DFT results

gaseous GaMe(NCO)⁺ (singlet, cation of: (isocyanato)(methyl)gallium) was studied in ωB97X-D3(BJ), where its q_Hirshfeld(Ga) equals 0.95 e, its total Hirshfeld charge of the methyl group equals 0.13 e and its Hirshfeld charge on the isocyanato ligand equals -0.08 e.

Within ωB97X-D3(BJ), gaseous Ga(NH2)3 (name: triamidogallium) is found to have a q_Hirshfeld(Ga) of 0.57 e and a q_Hirshfeld per amido ligand of -0.19 e.

gaseous GaH3(PMe3) (name: trihydrido(trimethylphosphine)gallium) was studied in ωB97X-D3(BJ), where its q_Hirshfeld(Ga) equals 0.11 e, its Hirshfeld net atomic charge of each hydrogen atom bonded only to the central gallium atom equals -0.16 e and its Hirshfeld charge on the trimethylphosphine ligand equals 0.37 e.

gaseous GaCpMe2⁺ (doublet, cation of: (cyclopentadienyl)dimethylgallium) was studied in ωB97X-D3(BJ), where its q_Hirshfeld(Ga) equals 0.61 e, its charge on the Cp moiety from Hirshfeld population analysis equals 0.49 e, its Hirshfeld fragment charge per coordinated methyl group equals -0.04 e, its Hirshfeld spin on Ga equals 0.02, its Hirshfeld spin density on the cyclopentadienyl ligand equals 0.97 and its Hirshfeld spin population per CH3 ligand equals 0.

gaseous GaH2(NMe2)⁻ (doublet, anion of: (dimethylamido)dihydridogallium) was studied in ωB97X-D3(BJ) (remark: the ion is at best metastable), where its q_Hirshfeld(Ga) equals -0.11 e, its Hirshfeld net atomic charge of each hydrogen atom bonded only to the central gallium atom equals -0.21 e, its Hirshfeld (stockholder) charge on the dimethylamido moiety equals -0.47 e, its Hirshfeld spin on Ga equals 0.75, its Hirshfeld spin density on each terminal H of the central Ga atom equals 0.06 and its Hirshfeld spin population of the NMe2 group equals 0.14.

gaseous GaMeI2 (name: diiodo(methyl)gallium) was studied in ωB97X-D3(BJ), where its q_Hirshfeld(Ga) equals 0.40 e, its total Hirshfeld charge of the methyl group equals -0.10 e and its charge on each iodine atom by Hirshfeld partitioning equals -0.15 e.

gaseous GaH3(AsH3)⁺ (doublet, cation of: (arsine)trihydridogallium) was studied in ωB97X-D3(BJ), where its q_Hirshfeld(Ga) equals 0.45 e, its Hirshfeld charge of the least positive terminal H on the central Ga equals -0.05 e, its maximum partial charge (Hirshfeld) of any monatomic H ligand on the central Ga equals 0.03 e, its Hirshfeld charge on the arsine ligand equals 0.53 e, its Hirshfeld spin on Ga equals 0.36 and its minimum Hirshfeld spin population ρs among H atoms bonded only to the central Ga equals 0.00.

Within ωB97X-D3(BJ), gaseous GaClBr2⁺ (doublet, cation of: dibromochlorogallium) is found to have a q_Hirshfeld(Ga) of 0.62 e, a q_Hirshfeld(Cl) of -0.01 e, a charge on each bromine atom by Hirshfeld partitioning of 0.20 e, a Hirshfeld spin on Ga of 0.01, a Hirshfeld spin on Cl of 0.00 and a spin population (Hirshfeld) of each bromine atom of 0.50.

Within ωB97X-D3(BJ), gaseous GaBr3(SMe2)⁻ (doublet, in loosely held pieces, anion of: tribromo(dimethyl sulfide)gallium) is found to have a q_Hirshfeld(Ga) of 0.12 e, a lowest Hirshfeld partial charge on any Br atom of -0.36 e, a highest net charge on an individual bromine atom from Hirshfeld population analysis of -0.33 e, a Hirshfeld spin on Ga of 0.62 and a spin population (Hirshfeld) of each bromine atom of 0.12.

gaseous GaCl2(NEt2)⁺ (doublet, cation of: dichloro(diethylamido)gallium) was studied in ωB97X-D3(BJ), where its q_Hirshfeld(Ga) equals 0.57 e, its charge on each chlorine atom by Hirshfeld partitioning equals -0.10 e, its Hirshfeld fragment charge q(NEt2) equals 0.64 e, its Hirshfeld spin on Ga equals 0.03, its spin population (Hirshfeld) of each chlorine atom equals 0.01 and its Hirshfeld spin population on the NEt2 ligand equals 0.95.

gaseous GaH(NH2)⁺ (singlet, cation of: amidohydridogallium) was studied in ωB97X-D3(BJ), where its q_Hirshfeld(Ga) equals 0.94 e, its charge from Hirshfeld population analysis on the lone H bound to the central Ga equals 0.02 e and its Hirshfeld fragment charge of the amide (NH2) ligand equals 0.04 e.

gaseous GaMe(CF3)⁻ (singlet, anion of: methyl(trifluoromethyl)gallium) was studied in ωB97X-D3(BJ), where its q_Hirshfeld(Ga) equals -0.14 e, its total Hirshfeld charge of the methyl group equals -0.36 e and its Hirshfeld charge on the CF₃ group equals -0.49 e.

Within ωB97X-D3(BJ), gaseous GaMe(vinyl)⁺ (singlet, cation of: methyl(vinyl)gallium) is found to have a q_Hirshfeld(Ga) of 0.85 e, a total Hirshfeld charge of the methyl group of 0.06 e and a vinyl group Hirshfeld charge of 0.09 e.

Within ωB97X-D3(BJ), gaseous GaMe(OH)⁻ (singlet, anion of: hydroxo(methyl)gallium) is found to have a q_Hirshfeld(Ga) of -0.20 e, a total Hirshfeld charge of the methyl group of -0.39 e and a Hirshfeld charge on the hydroxyl group of -0.42 e.

gaseous GaBr3⁺ (doublet, cation of: gallium tribromide) was studied in ωB97X-D3(BJ), where its q_Hirshfeld(Ga) equals 0.57 e, its lowest Hirshfeld partial charge on any Br atom equals 0.06 e, its highest net charge on an individual bromine atom from Hirshfeld population analysis equals 0.19 e, its Hirshfeld spin on Ga equals 0.01, its minimum stockholder (Hirshfeld) spin population at an individual Br atom equals 0.00 and its maximum Hirshfeld spin population on a single Br atom equals 0.50.

Within ωB97X-D3(BJ), gaseous GaHMe (name: hydrido(methyl)gallium) is found to have a q_Hirshfeld(Ga) of 0.29 e, a charge from Hirshfeld population analysis on the lone H bound to the central Ga of -0.14 e, a total Hirshfeld charge of the methyl group of -0.16 e, a Hirshfeld spin on Ga of 0.76, a Hirshfeld spin population on the terminal H atom bonded to the central Ga of 0.11 and a Hirshfeld spin population on the methyl ligand of 0.14.

Within ωB97X-D3(BJ), gaseous Ga(OAc)⁺ (doublet, cation of: (acetato)gallium) is found to have a q_Hirshfeld(Ga) of 0.91 e, a Hirshfeld charge on the acetato ligand of 0.09 e, a Hirshfeld spin on Ga of 0.76 and a Hirshfeld spin population on the acetato ligand of 0.24.

gaseous GaCl3(PH3) (name: trichloro(phosphine)gallium) was studied in ωB97X-D3(BJ), where its q_Hirshfeld(Ga) equals 0.36 e, its charge on each chlorine atom by Hirshfeld partitioning equals -0.24 e and its total Hirshfeld charge q of the PH3 moiety equals 0.35 e.

gaseous Ga(MeCp)⁺ (doublet, cation of: (methylcyclopentadienyl)gallium) was studied in ωB97X-D3(BJ), where its q_Hirshfeld(Ga) equals 0.52 e, its Hirshfeld charge on the MeCp ligand equals 0.48 e, its Hirshfeld spin on Ga equals 0.08 and its Hirshfeld spin population on the MeCp ligand equals 0.92.

gaseous GaFCl⁻ (singlet, anion of: chlorofluorogallium) was studied in ωB97X-D3(BJ), where its q_Hirshfeld(Ga) equals -0.06 e, its q_Hirshfeld(F) equals -0.44 e and its q_Hirshfeld(Cl) equals -0.50 e.

gaseous Ga(OMe)2⁺ (singlet, cation of: dimethoxogallium) was studied in ωB97X-D3(BJ), where its q_Hirshfeld(Ga) equals 1.03 e and its Hirshfeld charge per OMe ligand equals -0.02 e.

gaseous Ga(vinyl)3⁺ (doublet, cation of: trivinylgallium) was studied in ωB97X-D3(BJ), where its q_Hirshfeld(Ga) equals 0.60 e, its least positive Hirshfeld charge on one vinyl ligand equals 0.00 e, its most positive Hirshfeld charge on one vinyl ligand equals 0.38 e, its Hirshfeld spin on Ga equals 0.10, its lowest Hirshfeld spin population on one vinyl ligand equals 0.02 and its highest Hirshfeld spin population on one vinyl ligand equals 0.81.

gaseous Ga(NMe2) (name: (dimethylamido)gallium) was studied in ωB97X-D3(BJ), where its q_Hirshfeld(Ga) equals 0.22 e and its Hirshfeld (stockholder) charge on the dimethylamido moiety equals -0.22 e.

gaseous GaCl3(OMe2) (name: trichloro(dimethyl ether)gallium) was studied in ωB97X-D3(BJ), where its q_Hirshfeld(Ga) equals 0.43 e, its lowest Hirshfeld partial charge on any Cl atom equals -0.24 e, its highest net charge on an individual chlorine atom from Hirshfeld population analysis equals -0.23 e and its Hirshfeld charge on the dimethyl ether ligand equals 0.27 e.